First-principles data

Mg 2-mer on clean Si(100) reconstructed p(2×2) with buckled dimers, lowest-energy isomer identified, without surface reaction / rev-vdW-DF2 (remark: the same calculation in r2SCAN+rVV10 missed its lab check; a cluster fell apart in this method) / formation energy per metal atom (reference: bulk metal) -0.19 eV / per-atom atomization energy of the supported cluster, to free atoms and the bare surface 1.56 eV